First-principles data

PBEsol gives RuCo4Ni3 (Pmm2) a longitudinal sound velocity vl (polycrystalline) of 6.473 km s⁻¹, a transverse sound velocity vt of the polycrystalline aggregate of 3.595 km s⁻¹ and a Debye temperature from elastic constants of 540.0 K.
HSE06 gives chlorine replacing sulfur (ClS) in CdZn2STe2 (Imm2) (1 out of 5) a substitution energy of 1.09 eV.
HSE06 gives gallium replacing tin (GaSn) in ordered Sn0.25Ge0.75Se0.75Te0.25 (R3m) (1 out of 4) (remark: doubtful: it includes the strain energy of another functional's geometry) a substitution energy of 0.12 eV.
HSE06 gives a (11-20) slab of ordered Cd0.6Zn0.4Se0.2Te0.8 (R3m) (4.4 Å thin film) a surface energy σ of 0.19 J/m2.
WC predicts that MnCo2Zn (Fm-3m) has a density of states within about 0.4 eV of the Fermi energy of 1.061 states/eV per atom, a degree of spin polarisation around EF of 49.77 % and a largest local magnetic moment (spin contribution) of 2.299 μB.
r2SCAN predicts that H substituting for O (next to 2 Nb and 1 V) in VNbO4 (P-421m) (12.5% H) has a unit cell dimension a of 4.713 Å, a cell length c of 6.056 Å, an average distance from the dopant site to its 3 nearest neighbors of 2.132 Å and a lattice volume change on a per-atom basis of 1.773 %.
r2SCAN predicts that Ag2SiS3 (Cmc2_1) has a harmonic mean of the directional hole effective masses of 0.984 mₑ.
r2SCAN gives CdPbAsSb (I2_12_12_1) a theoretical density of 6.454 g/cc, a mean nearest-neighbour distance of 2.732 Å, a unit cell dimension a of 6.386 Å, a b lattice parameter of 6.452 Å, a cell length c of 12.90 Å and a mean Pb–neighbor distance (4 nearest neighbors) of 2.829 Å.
PET-OMat-S (machine-learned potential) gives the (11-20) surface of NiAgCu2Al6 (P3m1) (6.2 Å film) a surface energy σ of 1.08 J/m2.
HISS+SOC predicts that the (11-20) surface of BaPdP (P63/mmc) (10.4 Å film) (remark: doubtful) has a density of states within about 0.2 eV of the Fermi energy of 0.430 states/eV per atom.
HSE06 gives a neutral missing fluorine atom (VF) (site 2 of 2) in Ba2AuTe2F2 (P-4m2) (28-atom simulation cell) a density of states within about 0.4 eV of the Fermi energy of 0.364 states/eV per atom.
HISS predicts that KCO2H (Cmcm) has a calculated direct gap Eg,dir of 6.983 eV.